Formula; Symmetry; Method; E_f [eV atom⁻¹]
HgMgRb2I6; P1, triclinic; r2SCAN+rVV10; -1.1
MgNaK3Cl6; R-3c, rhombohedral; r2SCAN+rVV10; -2.3
CeGd4P5; C2/m; DFT (r2SCAN); -1.8
GdSbAt6; C2, monoclinic; r2SCAN+rVV10; -0.8
FeYC; P42/mmc, tetragonal; DFT (r2SCAN); -0.3
Nb2Pt9Ag; P4/mmm; DFT (r2SCAN); -0.5
Sr4Pt3Zn; Pmm2; DFT (r2SCAN); -0.8
Al4RhY; Cmcm, orthorhombic; DFT (r2SCAN); -0.7